Within HSE06, In5P2AsSb2 in #44 is found to have a calculated electronic band gap of 0.21 eV.
Within r2SCAN, the RaRhF6 (11-20) surface in #166 (11.4 Å thin film) is found to have an ionisation energy of 7.25 eV.
the SrCuBi (11-20) surface in #160 (6.9 Å thin film) was studied in r2SCAN, where its ionisation energy equals 3.66 eV.
A fluorine substitutional on oxygen in rutile germania in #136 (25% F-doped) was studied in optB88-vdW, where its calculated electronic gap between occupied and empty levels equals 0.000 eV.
Within r2SCAN, Pt2AgCu4 in R3m is found to have a mean atomic volume of 13.6 Å3/atom.
Mg4Au3In in #166 was studied in r2SCAN, where its lattice parameter a equals 4.709 Å, its lattice parameter c equals 23.16 Å, its mass density equals 8.994 g/cm³, its mean nearest-neighbour distance equals 2.800 Å and its min. internuclear distance equals 2.727 Å.
A neutral missing sulfur atom (site 2 of 3) in Cd7S5Se2 in #119 (28-atom simulation cell) was studied in PBEsol, where its calculated width of the largest electronic gap close to EF equals 0.820 eV and its calculated electronic gap between occupied and empty levels equals 0.820 eV.
the ZnAlSbTe (11-20) surface in #160 (6.5 Å thin film) was studied in LDA, where its electron affinity equals 4.59 eV.
the Nb2V3Al (10-10) surface in #194 (8.4 Å thin film) was studied in PBEsol, where its E_surf equals 2.71 J/m².
Within HSE06, the Sc5IrNi4 (101) surface in #123 (9.2 Å thin film) is found to have an E_vac − EF of 3.60 eV.
platinum(II) sulfide in #84 was studied in B3PW91, where its calculated electronic band gap equals 1.53 eV. When PtS (P42/mmc) is measured, the optical gap is 0.8 eV (300 K, direct).
Within vdW-DF2, Ti4Mn16Al3Ga in #215 is found to have a D(E) averaged from about 0.4 eV below to about 0.4 eV above EF of 1.272 states/eV per atom.
A (010) film of LuYO4 (thickness t ≈ 7 Å (ordered-cell indices), Sc substitution at the outermost Lu sites) was studied in HSE12, where its electron affinity equals 1.15 eV.
Within vdW-DF-cx, the neutral nitrogen interstitial in RhPt2Zn4 in #139 (28-atom simulation cell) is found to have a D(E) averaged from about 0.4 eV below to about 0.4 eV above EF of 0.299 states/eV per atom.
Within rev-vdW-DF2, PbSn2Se2Te in #156 is found to have a calculated electronic band gap of 0.31 eV.
Within HSE06+D3, a sheet of platinum diselenide in #166 (1L nanosheet) is found to have a cleavage energy of 0.29 J/m².
Within r2SCAN, HfZr5Au2N2 in I4/mmm is found to have a mean atomic volume of 17.5 Å3/atom.
the Ir5RhAl6 (010) surface in #65 (19.0 Å thin film) was studied in r2SCAN+SOC, where its D(E) averaged from about 0.2 eV below to about 0.2 eV above EF equals 0.241 states/eV per atom.
Within r2SCAN, Mg3RuPd2In3 in P-62m is found to have a mass density of 7.285 g/cm³, a mean nearest-neighbour distance of 2.781 Å, a lattice parameter a of 7.635 Å, a lattice parameter c of 3.302 Å and a mean bond length at the In site for 4-fold coordination of 2.737 Å.
Within PBEsol, LiCu2TaSeS3 in #8 is found to have a me* of 1.03 m_0.
Within r2SCAN, a cadmium substitutional on indium in NiCu2In in #123 (on 1 of 8 sublattice sites) is found to have a D(E) averaged from about 0.4 eV below to about 0.4 eV above EF of 0.424 states/eV per atom.
MgCuZn2Se4 in I-42m was studied in PET-OMat-S (machine-learned potential), where its mean atomic volume equals 23.7 Å3/atom.
Within PBEsol, the PdNi4 (100) surface in #12 (10.8 Å thin film) is found to have a mean nearest-neighbour distance of 2.408 Å, a geometric slab thickness excluding atomic radii of 9.627 Å and a min. internuclear distance of 2.332 Å.
Within PBEsol, a zinc substitutional on cobalt in Rb2AgCoCl6 in #225 (on 1 of 4 sublattice sites) is found to have a calculated electronic gap between occupied and empty levels of 0.000 eV.
the VTc (110) surface in #221 (6.3 Å thin film) was studied in r2SCAN, where its E_vac − EF equals 4.82 eV.
Within r2SCAN, a platinum substitutional on antimony in Cu3SbSe4 in #121 (on 1 of 4 sublattice sites) is found to have a lattice parameter a of 5.629 Å, a lattice parameter c of 11.17 Å, a mean dopant-site bond length (CN = 4) of 2.431 Å and a ΔV/V (per-atom volumes) of -2.307 %.
Within LDA, a gallium substitutional on aluminum (site 3 of 3) in MnCo3Al2 in #164 (on 1 of 12 sublattice sites) is found to have a D(E) averaged from about 0.4 eV below to about 0.4 eV above EF of 0.679 states/eV per atom, a spin polarization near the Fermi level of 49.10 %, a M_tot per cell of 24.57 μ_B and a maximum atom-resolved spin moment of 2.667 μ_B.
Within optB86b-vdW, scandium(III) sulfide in #15 (remark: doubtful: it includes the strain energy of another functional's geometry) is found to have a formation energy of -2.09 eV/atom. Experiment gives Sc2S3 (Fddd) a formation enthalpy of -1171.5 kJ/mol, or -2.4284 eV/atom (298 K).
Within r2SCAN+D3(BJ), a bismuth substitutional on cadmium in Cd2Sn2PSb3 in #5 (25% Bi-doped) is found to have a calculated electronic gap between occupied and empty levels of 0.000 eV.
Mg2Zn3S5 in I-4m2 was studied in HSE06, where its mean atomic volume equals 21.0 Å3/atom.
Within SevenNet-0 (machine-learned potential), a neutral Y-on-Zr antisite in YZr2Cu9 in R-3m (36-atom cell, from the pure elements) is found to have a formation energy of -0.15 eV.
Within vdW-DF3-opt2, the MgZn2F6 (10-10) surface in #162 (17.7 Å thin film) is found to have an ionisation energy of 8.10 eV.